elpasolite Cs2NaYBr6 (Fm-3m), +1.6% biaxial strain in the (001) plane; BLYP; strain energy E$_s$: 2.025 meV atom⁻¹; avg. in-plane stress (+ = tension): 0.497 GPa
TaNO (No. 12), (100) biaxial strain, ε = -0.8%; MACE-MPA-0 (machine-learned potential); strain energy E$_s$: 1.730 meV atom⁻¹; avg. in-plane stress (+ = tension): -2.492 GPa
Ba$_6$NiAu (No. 163), +0.75% [1$\bar{1}$00]/[0001] shear strain; PET-OMAD-S (machine-learned potential); strain energy E$_s$: 0.056 meV atom⁻¹; shear component of the stress tensor: 0.054 GPa
PdPt$_3$Se$_8$ (No. 148), (0001) biaxial strain, ε = +0.8%; PET-OMat-S (machine-learned potential); strain energy E$_s$: 0.478 meV atom⁻¹; avg. in-plane stress (+ = tension): 0.444 GPa
L10 NiFe (No. 123), +3.38% [100]/[001] shear strain; PET-OMat-S (machine-learned potential); strain energy E$_s$: 4.866 meV atom⁻¹; shear component of the stress tensor: 4.122 GPa
KSrCO$_3$F (No. 187), (0001) biaxial strain, ε = -2%; WC; strain energy E$_s$: 5.046 meV atom⁻¹; avg. in-plane stress (+ = tension): -2.675 GPa
anatase (TiO$_2$), -1.5% axial strain along [100] at fixed cross-section; MACE-MPA-0 (machine-learned potential); strain energy E$_s$: 2.448 meV atom⁻¹; uniaxial tensile stress (negative in compression): -4.492 GPa
chalcopyrite ZnSiP2 (I-42d), -2.4% biaxial strain in the (110) plane, other dimensions held; PET-OMat-S (machine-learned potential); strain energy E$_s$: 15.08 meV atom⁻¹; avg. in-plane stress (+ = tension): -5.512 GPa
LaAgSeSO$_8$ (No. 156), (0001) biaxial strain, ε = +1.2%; PBEsol; strain energy E$_s$: 1.101 meV atom⁻¹; avg. in-plane stress (+ = tension): 1.031 GPa
C$_4$H$_4$O$_2$ (No. 4), (001) biaxial strain, ε$_∥$ = +3%, ε$_⊥$ = 0; rVV10; strain energy E$_s$: 1.309 meV atom⁻¹; avg. in-plane stress (+ = tension): 0.636 GPa
SmAuGe (Cmc21), -3% biaxial strain in the (0001) plane; SevenNet-0 (machine-learned potential); strain energy E$_s$: 11.23 meV atom⁻¹; avg. in-plane stress (+ = tension): -2.649 GPa
SnPt$_2$S$_4$Se$_2$ (No. 156), (0001) biaxial strain, ε$_∥$ = +1.5%, ε$_⊥$ = 0; r2SCAN+D3(BJ); strain energy E$_s$: 6.195 meV atom⁻¹; avg. in-plane stress (+ = tension): 3.158 GPa